Computed values

amorphous InGaZnO₄ quenched at 3 K/ps, O atom (bonded to 2 In and 2 Zn; 2.97 Å from the defect) at an O vacancy holding one H (charge +1; as H on metal; the missing O was bonded to 3 In and 1 Zn; nearest metals Zn at 2.0 Å, In at 2.0 Å, In at 2.7 Å, In at 3.1 Å and Ga at 3.3 Å)
functional: r²SCAN
remark: not checked against measurements; a learned potential made the glass; without the cell's charged background, about 0.2 eV higher per unit of positive charge; with the core hole its sign may differ
initial-state O 1s binding-energy shift (relative to its element's mean in the defect-free film): -0.42 eV
initial-state O 1s binding-energy shift (relative to the same atom without the defect): 0.17 eV